First-principles data

Calculations on a C atom (bonded to 2 H and 2 C; one of 2 alike) of intact adsorbed Mg(EtCp)2 on α-cristobalite SiO2(101) with 4.9 single silanols per nm² (coverage 0.61 per nm²) with r2SCAN+rVV10 yield a length of the shortest carbon–hydrogen bond of 1.09 Å, a largest bond length d(C–H) of 1.10 Å, a lower end of the C–C bond-length range of 1.50 Å, a longest C-C bond distance of 1.53 Å and a height relative to the topmost heavy atom of the surface before adsorption of 2.3 Å.